DFT results

compound, case, method, remark, result
"gallium zinc oxide (amorphous, 1 Ga per 5 Zn)", "O atom (bonded to 1 Ga and 2 Zn; 3.60 Å from the defect) at an O vacancy holding two H (charge +2; as one H on metal and a hydroxyl; the missing O was bonded to 1 Ga and 3 Zn; nearest metals Ga at 1.7 Å, Zn at 2.1 Å, Zn at 2.1 Å, Zn at 2.3 Å and Zn at 3.4 Å)", HSE06 on r2SCAN geometries, such values missed their lab check; a learned potential made the glass, ¹⁷O quadrupole coupling constant (C_Q) 5.16 MHz
amorphous In-Ga-Zn-O (In:Ga:Zn = 10:1:1), "O atom (bonded to 4 In; 3.96 Å from the defect) at an O vacancy holding one H (charge -1; as H on metal; the missing O was bonded to 4 In; nearest metals In at 2.0 Å, In at 2.0 Å, In at 2.5 Å, In at 2.5 Å and Zn at 3.4 Å)", HSE06 on r2SCAN geometries, "such values missed their lab check; a learned potential made the glass; it may ionize in a larger cell; metals trap two of the electrons, and in HSE06 such forms are almost never as stable as charge +1", ¹⁷O quadrupole coupling constant (C_Q) -1.87 MHz
amorphous In-Ga oxide (In:Ga = 3:1), "O atom (bonded to 4 In; 3.38 Å from the defect) at interstitial H (charge +1; as a hydroxyl; nearest metals Ga at 2.5 Å, In at 2.5 Å, In at 2.6 Å, In at 2.6 Å and In at 3.1 Å)", LAK on r2SCAN geometries, such values missed their lab check; a learned potential made the glass, ¹⁷O quadrupole coupling constant (C_Q) 2.35 MHz
amorphous In-Ga-Zn-O (In:Ga:Zn = 2:1:2), "O atom (bonded to 1 In and 2 Zn; 2.83 Å from the defect) at an O vacancy holding one H (charge -1; as H on metal; the missing O was bonded to 2 In and 1 Ga; nearest metals Ga at 1.6 Å, In at 1.6 Å, In at 2.8 Å, Ga at 3.2 Å and Zn at 3.5 Å)", HSE06 on r2SCAN geometries, "such values missed their lab check; a learned potential made the glass; it may ionize in a larger cell; metals trap two of the electrons, and in HSE06 such forms are almost never as stable as charge +1", ¹⁷O quadrupole coupling constant (C_Q) -3.41 MHz
amorphous In-Ga oxide (In:Ga = 1:1), "O atom (bonded to 2 In and 2 Ga; to 2 In and 1 Ga without the defect; 3.86 Å from the defect) at an O vacancy holding two H (charge +2; as one H on metal and a hydroxyl; the missing O was bonded to 3 Ga; nearest metals Ga at 1.9 Å, Ga at 2.0 Å, Ga at 2.4 Å, In at 3.3 Å and Ga at 3.3 Å)", HSE06 on r2SCAN geometries, such values missed their lab check; a learned potential made the glass, ¹⁷O quadrupole coupling constant (C_Q) 3.46 MHz
"gallium zinc oxide (amorphous, 5 Ga per 1 Zn)", "O atom (bonded to 4 Ga; to 3 Ga without the defect; 2.91 Å from the defect) at an O vacancy (charge 0; the missing O was bonded to 3 Ga; nearest metals Ga at 1.5 Å, Ga at 1.6 Å, Ga at 2.3 Å, Ga at 3.4 Å and Ga at 3.4 Å)", r²SCAN, such values missed their lab check; a learned potential made the glass, ¹⁷O quadrupole coupling constant (C_Q) 3.21 MHz; ηQ 0.39
amorphous In-Ga-Zn-O (In:Ga:Zn = 3:2:1), "O atom (bonded to 3 Ga and 1 Zn; 3.20 Å from the defect) at interstitial H (charge +1; as a hydroxyl; nearest metals Zn at 2.4 Å, In at 2.6 Å, Zn at 2.8 Å, Ga at 3.2 Å and Ga at 3.4 Å)", r²SCAN, such values missed their lab check; a learned potential made the glass, ¹⁷O quadrupole coupling constant (C_Q) 4.27 MHz; ηQ 0.21
"gallium zinc oxide (amorphous, 2 Ga per 1 Zn)", "O atom (bonded to 4 Ga; to 3 Ga without the defect; 3.50 Å from the defect) at an O vacancy (charge +2; the missing O was bonded to 3 Ga; nearest metals Ga at 1.9 Å, Ga at 1.9 Å, Ga at 2.1 Å, Ga at 3.2 Å and Zn at 3.5 Å)", r²SCAN, such values missed their lab check; a learned potential made the glass; includes a lasting rearrangement of the glass, ¹⁷O quadrupole coupling constant (C_Q) 3.60 MHz; ηQ 0.63
amorphous In-Ga-Zn-O (In:Ga:Zn = 4:1:1), "O atom (bonded to 3 In; 3.65 Å from the defect) at an O vacancy (charge +2; the missing O was bonded to 4 In; nearest metals In at 2.0 Å, In at 2.6 Å, In at 2.6 Å, In at 2.7 Å and In at 3.6 Å)", LAK on r2SCAN geometries, such values missed their lab check; a learned potential made the glass; includes a lasting rearrangement of the glass, ¹⁷O quadrupole coupling constant (C_Q) 3.92 MHz
"indium gallium oxide (amorphous, 1 In per 2 Ga)", "O atom (bonded to 3 Ga at 1.84 to 1.96 Å), sample 6, generated by quenching, no defect introduced", r2SCAN with semicore states, such values missed their lab check; a learned potential made the glass, ¹⁷O quadrupole coupling constant (C_Q) 6.04 MHz
"indium zinc oxide (amorphous, 1 In per 3 Zn)", "O atom (bonded to 1 In and 3 Zn at 2.01 to 2.07 Å), sample 6, generated by quenching, no defect introduced", LAK on r2SCAN geometries, such values missed their lab check; a learned potential made the glass, ¹⁷O quadrupole coupling constant (C_Q) 3.16 MHz
amorphous In-Ga-Zn-O (In:Ga:Zn = 3:1:2), "O atom (bonded to 2 In and 2 Ga; 2.71 Å from the defect) at an O vacancy holding one H (charge +1; as H on metal; the missing O was bonded to 3 In and 1 Ga; nearest metals Ga at 1.9 Å, In at 2.2 Å, In at 2.3 Å, In at 2.7 Å and Zn at 3.0 Å)", r²SCAN, such values missed their lab check; a learned potential made the glass, ¹⁷O quadrupole coupling constant (C_Q) 2.42 MHz; ηQ 0.80
amorphous In-Ga-Zn-O (In:Ga:Zn = 1:2:1), "O atom (bonded to 1 In, 2 Ga and 1 Zn; 3.75 Å from the defect) at an O vacancy holding two H (charge +2; as one H on metal and a hydroxyl; the missing O was bonded to 2 Ga and 1 Zn; nearest metals Ga at 1.6 Å, Zn at 2.7 Å, Ga at 2.8 Å, Ga at 2.8 Å and Ga at 3.1 Å)", r²SCAN, such values missed their lab check; a learned potential made the glass, ¹⁷O quadrupole coupling constant (C_Q) -1.12 MHz; ηQ 0.87
amorphous In-Ga-Zn-O (In:Ga:Zn = 5:1:3), "O atom (bonded to 3 In and 1 Zn; to 3 In without the defect; 2.98 Å from the defect) at an O vacancy holding one H (charge -1; as H on metal; the missing O was bonded to 2 In and 2 Zn; nearest metals In at 1.6 Å, In at 2.0 Å, Zn at 2.1 Å, Zn at 3.2 Å and Zn at 3.5 Å)", r²SCAN, "such values missed their lab check; a learned potential made the glass; metals trap two of the electrons, and in HSE06 such forms are almost never as stable as charge +1", ¹⁷O quadrupole coupling constant (C_Q) 3.31 MHz; ηQ 0.42
amorphous In-Ga-Zn-O (In:Ga:Zn = 1:4:1), "O atom (bonded to 1 In and 2 Ga; 2.96 Å from the defect) (the lower in coupling of 2 such) at an O vacancy (charge +2; the missing O was bonded to 1 In, 2 Ga and 1 Zn; nearest metals In at 2.4 Å, Ga at 2.5 Å, Zn at 2.7 Å, Ga at 2.8 Å and Zn at 3.2 Å)", HSE06 on r2SCAN geometries, "such values missed their lab check; a learned potential made the glass; includes a lasting rearrangement of the glass; the sign means little, as η is near 1", ¹⁷O quadrupole coupling constant (C_Q) 5.97 MHz
amorphous In-Ga-Zn-O (In:Ga:Zn = 5:1:6), "O atom (bonded to 3 In and 1 Zn at 2.00 to 2.23 Å), sample 7, generated by quenching, no defect introduced", r2SCAN with semicore states, such values missed their lab check; a learned potential made the glass, ¹⁷O quadrupole coupling constant (C_Q) 2.13 MHz
amorphous In-Ga oxide (In:Ga = 1:5), "O atom (bonded to 3 Ga at 1.82 to 1.96 Å) (the higher in coupling of 2 such), defect-free, quenched sample 5", LAK on r2SCAN geometries, such values missed their lab check; a learned potential made the glass, ¹⁷O quadrupole coupling constant (C_Q) 5.64 MHz
amorphous In-Ga-Zn oxide (In:Ga:Zn = 2:3:1), "O atom (bonded to 1 In and 2 Ga at 1.86 to 2.24 Å), defect-free, quenched sample 4", r2SCAN with semicore states, such values missed their lab check; a learned potential made the glass, ¹⁷O quadrupole coupling constant (C_Q) 5.75 MHz
"indium zinc oxide (amorphous, 1 In per 1 Zn)", "O atom (bonded to 4 Zn; 2.55 Å from the defect) at an O vacancy with one H 2.3 Å away (charge -1; as H on metal; the missing O was bonded to 1 In and 3 Zn; the metals nearest to the vacant site are In at 1.5 Å, Zn at 1.7 Å, Zn at 1.9 Å, Zn at 2.4 Å and Zn at 3.4 Å)", r²SCAN, "such values missed their lab check; a learned potential made the glass; it may ionize in a larger cell; metals trap two of the electrons, and in HSE06 such forms are almost never as stable as charge +1", ¹⁷O quadrupole coupling constant (C_Q) -1.90 MHz; ηQ 0.50
amorphous In-Zn oxide (In:Zn = 2:1), "O atom (bonded to 3 In and 2 Zn at 2.18 to 2.35 Å), defect-free, quenched sample 5", LAK on r2SCAN geometries, such values missed their lab check; a learned potential made the glass, ¹⁷O quadrupole coupling constant (C_Q) 2.09 MHz
amorphous In-Zn oxide (In:Zn = 1:2), "O atom (bonded to 1 In and 3 Zn; 3.76 Å from the defect) at an O vacancy holding one H (charge -1; as H on metal; the missing O was bonded to 2 In and 2 Zn; nearest metals Zn at 1.9 Å, In at 1.9 Å, Zn at 2.4 Å, In at 2.6 Å and Zn at 3.0 Å)", r²SCAN, "such values missed their lab check; a learned potential made the glass; it may ionize in a larger cell; metals trap two of the electrons, and in HSE06 such forms are almost never as stable as charge +1", ¹⁷O quadrupole coupling constant (C_Q) -0.87 MHz; ηQ 0.36
amorphous In-Ga-Zn-O (In:Ga:Zn = 1:3:6), "O atom (bonded to 1 Ga and 2 Zn; 2.77 Å from the defect) at an O vacancy holding one H (charge +1; as H on metal; the missing O was bonded to 1 Ga and 3 Zn; nearest metals Ga at 1.8 Å, Zn at 2.0 Å, Zn at 2.3 Å, Zn at 2.8 Å and Ga at 3.4 Å)", HSE06 on r2SCAN geometries, such values missed their lab check; a learned potential made the glass, ¹⁷O quadrupole coupling constant (C_Q) 4.36 MHz
In₂O₃ (amorphous), "O atom (bonded to 4 In; 3.36 Å from the defect) at an O vacancy (charge 0; the missing O was bonded to 4 In; nearest metals In at 2.0 Å, In at 2.1 Å, In at 2.3 Å, In at 2.8 Å and In at 3.4 Å)", LAK on r2SCAN geometries, such values missed their lab check; a learned potential made the glass; the structure isn't a minimum in HSE06; it may ionize in a larger cell, ¹⁷O quadrupole coupling constant (C_Q) -1.48 MHz
"gallium zinc oxide (amorphous, 1 Ga per 2 Zn)", "O atom (bonded to 1 Ga and 3 Zn at 1.87 to 2.45 Å), sample 5, generated by quenching, no defect introduced", LAK on r2SCAN geometries, such values missed their lab check; a learned potential made the glass, ¹⁷O quadrupole coupling constant (C_Q) 2.65 MHz